Simulation summary

compound, symmetry, method, remark, alloy formation enthalpy from the Fm-3m parent compounds Na6CdBr8 and Li6CdBr8 [meV atom⁻¹]
Na3Li3CdBr8, C2/m, r²SCAN+D3(BJ), doubtful: it includes the strain energy of another functional's geometry, 14.45